DFT results

Formula; Case; Method; Remark; Result
rupture of the Si–O bond of Si(OSiH3)F2-OSiH3 (a molecular model of SiO2) by H2PO4⁻-assisted water attack in aqueous medium; 3 additional explicit water molecules, 1 M etchant, associative mechanism; LC-ωPBE-D3(BJ)/SMD//B3LYP-D4; this method missed its lab check; "Gibbs energy barrier at 25 °C (largest rise from the reactants or any minimum reached first) 42.5 kJ/mol; log10 of the Eyring rate per bond in s⁻¹ (25 °C, 1 mol/L of etchant) 5.3"
oxidation of the Si-Si bond in the silicon cluster model SiH2(OH)-SiH2OH by H2O2 in aqueous solution; 3 additional explicit water molecules, 1 M etchant, stepwise oxidation, alternative to the lowest pathway found; DLPNO-CCSD(T)/CBS//B3LYP-D4 plus ωB97M-V/SMD solvation; this method missed its lab check; Gibbs energy barrier at 25 °C (largest rise from the reactants or any minimum reached first) 96.5 kJ/mol
the aqueous oxidation of the Si-Si bond of Si(SiH3)2F-SiH3 (a cluster model of silicon) by HO2⁻; 3 further explicit waters, etchant at 1 mol/L, multistep oxidation; LC-ωPBE-D3(BJ)/SMD//B3LYP-D4; "this method missed its lab check; rough, as its top isn't a saddle"; "Gibbs energy barrier at 25 °C (largest rise from the reactants or any minimum reached first, even off the path) 43.5 kJ/mol; log10 of the Eyring rate per bond in s⁻¹ (25 °C, 1 mol/L of etchant) 5.2"
aqueous cleavage of the Ge-Si bond of Ge(OSiH3)(SiH3)2-SiH3 (a cluster model of SiGe under its native oxide) by F⁻; 3 additional explicit water molecules, 1 M etchant, associative mechanism; r2SCAN-D4/SMD//B3LYP-D4; "this method missed its lab check; ωB97M-V's barriers for Ge and SiGe are far above those from measured etch rates"; "Gibbs energy barrier at 25 °C (largest rise from the reactants or any minimum reached first) 144.3 kJ/mol; log10 of the Eyring rate per bond in s⁻¹ (25 °C, 1 mol/L of etchant) -12.5"
the aqueous cleavage of the Ge-Si bond of GeHF2-SiH3 (a cluster model of SiGe) by water; 3 further explicit waters, in pure water, associative path; r2SCAN-D4/SMD//B3LYP-D4; "this method missed its lab check; ωB97M-V's barriers for Ge and SiGe are far above those from measured etch rates"; "Gibbs energy barrier at 25 °C (largest rise from the reactants or any minimum reached first) 150.5 kJ/mol; log10 of the Eyring rate per bond in s⁻¹ (25 °C, in pure water) -13.6"
the aqueous cleavage of the Si-N bond of Si(CH3)(NH2)2-NHSiH3 (a cluster model of SiCN) by H3PO4; 3 further explicit waters, etchant at 1 mol/L, an alternative to the lowest path found, associative path; PBE0-D3(BJ)/SMD//B3LYP-D4; "this method missed its lab check; ωB97M-V's Si-N barriers are far below those from measured etch rates"; Gibbs energy barrier at 25 °C (largest rise from the reactants or any minimum reached first) 60.4 kJ/mol
the aqueous cleavage of the Si-O bond of Si(CH3)3-OSiH3 (a cluster model of a low-k organosilicate) by HF2⁻; 3 further explicit waters, etchant at 1 mol/L, associative path; ωB97M-V/C-PCM//B3LYP-D4; this method missed its lab check; "Gibbs energy barrier at 25 °C (largest rise from the reactants or any minimum reached first) 92.9 kJ/mol; log10 of the Eyring rate per bond in s⁻¹ (25 °C, 1 mol/L of etchant) -3.5"
water attack on cluster-modeled GaP (Ga(OH)2(H2O)-PH2) with Ga-P bond rupture in aqueous solution; 1 further explicit water, in pure water, hydrolysis; PBE0-D3(BJ)/SMD//B3LYP-D4; "this method missed its lab check; the metal has fewer neighbors than in many solids, so may react far more easily than its film; the metal may hold too few waters; ωB97M-V's barriers on metals are below measured ones"; "Gibbs energy barrier at 25 °C (largest rise from the reactants or any minimum reached first) 61.2 kJ/mol; log10 of the Eyring rate per bond in s⁻¹ (25 °C, in pure water) 2.1"
aqueous cleavage of the Si-O bond of Si(CH2Cl)(OH)2-OSiH3 (a cluster model of a low-k film or a silane's monolayer) by acid hydrolysis with H3O⁺; 3 additional explicit water molecules, 1 M etchant, associative pathway, not the lowest path found; PBE0-D3(BJ)/SMD//B3LYP-D4; "this method missed its lab check; probably too high, as the hydronium must stay beside the bond"; Gibbs energy barrier at 25 °C (largest rise from the reactants or any minimum reached first) 104.6 kJ/mol
water attack on cluster-modeled SiBN (Si(NH2)3-NHBH2) with Si-N bond rupture in aqueous solution; pure water, 3 explicit water molecules added, via the associative pathway; PBE0-D3(BJ)/SMD//B3LYP-D4; "this method missed its lab check; probably overstates the barrier, as another protonated group would leave first; ωB97M-V's Si-N barriers are far below those from measured etch rates"; "Gibbs energy barrier at 25 °C (largest rise from the reactants or any minimum reached first, even off the path) 97.1 kJ/mol; log10 of the Eyring rate per bond in s⁻¹ (25 °C, in pure water) -4.2"
the aqueous cleavage of the Ge-Si bond of Ge(OH)2F-SiH3 (a cluster model of SiGe) by OH⁻; 3 further explicit waters, etchant at 1 mol/L, associative path; r2SCAN-D4/SMD//B3LYP-D4; "this method missed its lab check; ωB97M-V's barriers for Ge and SiGe are far above those from measured etch rates"; "Gibbs energy barrier at 25 °C (largest rise from the reactants or any minimum reached first) 116.3 kJ/mol; log10 of the Eyring rate per bond in s⁻¹ (25 °C, 1 mol/L of etchant) -7.6"
the aqueous cleavage of the In-As bond of In(OH)2(H2O)-AsH2 (a cluster model of InAs) by acetic acid; 3 further explicit waters, etchant at 1 mol/L, an alternative to the lowest path found, a path on which the metal first binds the new group; PBE0-D3(BJ)/SMD//B3LYP-D4; "this method missed its lab check; the vibrations don't confirm a saddle; the metal has fewer neighbors than in many solids, so may react far more easily than its film; the metal may hold too few waters; ωB97M-V's barriers on metals are below measured ones"; Gibbs energy barrier at 25 °C (largest rise from the reactants or any minimum reached first) 91.9 kJ/mol
SiON wet-etch step in which HF cleaves the Si-O bond of the model cluster Si(OSiH3)2(NH2)-OSiH3 in water; 3 additional explicit water molecules, 1 M etchant, associative mechanism; r2SCAN-D4/SMD//B3LYP-D4; "this method missed its lab check; probably overstates the barrier, as another protonated group would leave first"; "Gibbs energy barrier at 25 °C (largest rise from the reactants or any minimum reached first) 33.2 kJ/mol; log10 of the Eyring rate per bond in s⁻¹ (25 °C, 1 mol/L of etchant) 7.0"
Si-Si scission by H3PO4(aq) (Si model cluster: Si(SiH3)F2-SiH3); 3 additional explicit water molecules, 1 M etchant, associative mechanism; r2SCAN-D4/SMD//B3LYP-D4; this method missed its lab check; "Gibbs energy barrier at 25 °C (largest rise from the reactants or any minimum reached first) 84.1 kJ/mol; log10 of the Eyring rate per bond in s⁻¹ (25 °C, 1 mol/L of etchant) -1.9"
aqueous cleavage of the As-O bond of As(OH)2-OAs(OH)2 (a cluster model of the native oxide of a III-V compound of As) by HF; 3 additional explicit water molecules, 1 M etchant, associative pathway, not the lowest path found; ωB97M-V/SMD//B3LYP-D4; this method missed its lab check; Gibbs energy barrier at 25 °C (largest rise from the reactants or any minimum reached first) 77.8 kJ/mol
the aqueous cleavage of the Si-N bond of Si(NH2)2F-NHSiH3 (a cluster model of silicon nitride) by HF with HCl; 3 further explicit waters, etchant at 1 mol/L, its parts already together, associative path; PBE0-D3(BJ)/SMD//B3LYP-D4; "this method missed its lab check; probably overstates the barrier, as another protonated group would leave first; ωB97M-V's Si-N barriers are far below those from measured etch rates"; "Gibbs energy barrier at 25 °C (largest rise from the reactants or any minimum reached first) 32.3 kJ/mol; log10 of the Eyring rate per bond in s⁻¹ (25 °C, 1 mol/L of preassociated etchant) 7.1"
water attack on cluster-modeled SiGe (Ge(SiH3)2F-SiH3) with Ge-Si bond rupture in aqueous solution; 3 additional explicit water molecules, pure water, direct pathway without an adduct, not the lowest path found; ωB97M-V/SMD//B3LYP-D4; "this method missed its lab check; ωB97M-V's barriers for Ge and SiGe are far above those from measured etch rates"; Gibbs energy barrier at 25 °C (largest rise from the reactants or any minimum reached first) 171.0 kJ/mol
aqueous cleavage of the P-O bond of [PH(O)(OH)-OPH(O)2]⁻ by water; in neat water with 3 additional explicit waters, direct route without adduct formation; ωB97M-V/SMD//B3LYP-D4; this method missed its lab check; "Gibbs energy barrier at 25 °C (largest rise from the reactants or any minimum reached first) 93.3 kJ/mol; log10 of the Eyring rate per bond in s⁻¹ (25 °C, in pure water) -3.6"
reaction of HF2⁻(aq) with the low-k SiOCH model cluster Si(OSiH3)(OH)2-CH3 that cleaves the Si–C bond; 3 additional explicit water molecules, 1 M etchant, associative pathway, not the lowest path found; ωB97M-V/SMD//B3LYP-D4; this method missed its lab check; Gibbs energy barrier at 25 °C (largest rise from the reactants or any minimum reached first) 159.2 kJ/mol
water attack on cluster-modeled SiGe (Si(GeH3)2(OH)-GeH3) with Si-Ge bond rupture in aqueous solution; pure water, 3 explicit water molecules added, via the associative pathway; ωB97M-V/C-PCM//B3LYP-D4; "this method missed its lab check; a lower path may exist; ωB97M-V's barriers for Ge and SiGe are far above those from measured etch rates"; "Gibbs energy barrier at 25 °C (largest rise from the reactants or any minimum reached first) 96.0 kJ/mol; log10 of the Eyring rate per bond in s⁻¹ (25 °C, in pure water) -4.0"
the aqueous cleavage of the B-N bond of B(OH)2-NHSiH3 (a cluster model of SiBN) by HF2⁻; 3 further explicit waters, etchant at 1 mol/L, an alternative to the lowest path found, associative path; r2SCAN-D4/SMD//B3LYP-D4; this method missed its lab check; Gibbs energy barrier at 25 °C (largest rise from the reactants or any minimum reached first) 74.8 kJ/mol
the aqueous cleavage of the Si-Si bond of Si(OH)3-SiH3 (a cluster model of silicon) by water; 2 further explicit waters, in pure water, associative path; DLPNO-CCSD(T)/CBS//B3LYP-D4 plus ωB97M-V/SMD solvation; this method missed its lab check; "Gibbs energy barrier at 25 °C (largest rise from the reactants or any minimum reached first) 110.3 kJ/mol; log10 of the Eyring rate per bond in s⁻¹ (25 °C, in pure water) -6.5"
Si–O bond cleavage in Si(OSiH3)2F-OSiH3 (a cluster model of SiO2) by H2F3⁻ in aqueous solution; 3 additional explicit water molecules, 1 M etchant, associative pathway, not the lowest path found; PBE0-D3(BJ)/SMD//B3LYP-D4; this method missed its lab check; Gibbs energy barrier at 25 °C (largest rise from the reactants or any minimum reached first) 61.4 kJ/mol
reaction of HCl with the yttrium silicate model compound Y(OH)2(H2O)-OSi(OH)3 to break the Y–O bond under aqueous conditions; via initial addition of the incoming ligand to the metal, 1 M etchant as a preformed complex, 3 added explicit waters; r2SCAN-D4/SMD//B3LYP-D4; "this method missed its lab check; the metal has fewer neighbors than in many solids, so may react far more easily than its film; the metal may hold too few waters; ωB97M-V's barriers on metals are below measured ones; forms with a further bridge, which can be much lower, were left out"; "Gibbs energy barrier at 25 °C (largest rise from the reactants or any minimum reached first) 32.7 kJ/mol; log10 of the Eyring rate per bond in s⁻¹ (25 °C, 1 mol/L of preassociated etchant) 7.1"